DFT results

hexagonal SrNiO3 (P63/mmc) by PBEsol+U => calculated band gap Eg 1.34 eV
TiRu2Si, thin film exposing the (110) face, about 15 Å thick, with lead in place of the outermost silicon by hybrid DFT (HSE06) => calculated band gap Eg 0.00 eV
Pt5Ag (Cmmm), (010) surface, 11.8 Å film by DFT (r2SCAN) => calculated band gap Eg 0.00 eV
SrAuAl (Pnma) by hybrid DFT (HSE06) => calculated band gap Eg 0.00 eV
(11-20) Ni2CuAl4 surface (R3m), 4.1 Å thin film by hybrid DFT (HSE06) => calculated band gap Eg 0.00 eV
(11-20) RbGaSbH surface (P3m1), 8.7 Å thin film by hybrid DFT (HSE06) => calculated band gap Eg 2.03 eV
(11-20) ordered Hf0.5Ti0.5Ni surface (R-3m), 6.2 Å thin film by hybrid DFT (HSE06) => calculated band gap Eg 0.00 eV
(0 1 0) CoPTe surface (P21/c), 11.5 Å thin film by hybrid DFT (HSE06) => calculated band gap Eg 0.43 eV
ordered PdSe0.5S1.5 (Pc), ultrathin sheet, thickness 1 layer by HISS => calculated band gap Eg 2.28 eV
ZrSnTe4 (Cmc21), sheet, 2 layers by DFT (LDA) => calculated band gap Eg 0.35 eV
(11-20) ScIn2N3 surface (P3m1), 5.2 Å thin film by TASK => calculated band gap Eg 1.55 eV
Mg6Ir2Ag (P-3m1), (11-20) surface, 4.5 Å film by HISS => calculated band gap Eg 0.00 eV
YMnFeGe2, thin film exposing the (100) face, thickness: approx. 8 Å by hybrid DFT (HSE06) => calculated band gap Eg 0.00 eV
Y3C, (11-20) film, about 7 Å thick by HISS+SOC => calculated band gap Eg 0.00 eV
Pb2O3 (Pnma), (001) surface, 8.8 Å film by mBEEF => calculated band gap Eg 1.12 eV
(0 0 1) lanthanum diarsenide surface (P21/c), 20.3 Å thin film by BLYP => calculated band gap Eg 0.27 eV